DFT results

Calculations on Sc₂S₃ (C2/m) (under uniaxial strain of -2.25% in the [010] direction, other dimensions fixed) with r2SCAN yield a mean distance to the nearest neighbour of 2.500 Å, a shortest distance from Sc to its first shell of neighbours of 2.441 Å and a longest distance from Sc to its first shell of neighbours of 2.706 Å.